Simulation summary

Ba<sub>3</sub>SeO<sub>6</sub> (No. 148) was studied in GGA-PBEsol, where its ε(0) equals 19.4.

Within TM, Hf<sub>2</sub>TiSiO<sub>8</sub> (No. 119) (at 9 GPa) is found to have an average volume per atom of 11.0 Å³/atom.